First-principles data

Compound, Symmetry, Functional, Remark, Result
In3Ga3PAs5, "Pmm2, orthorhombic", PET-OMAD-S (machine-learned potential), -, volume 25 Å³/atom
Ti3C2V, "P6_3/mmc, hexagonal", SevenNet-0 (machine-learned potential), without LO-TO splitting, highest optical phonon frequency at Γ 705 cm-1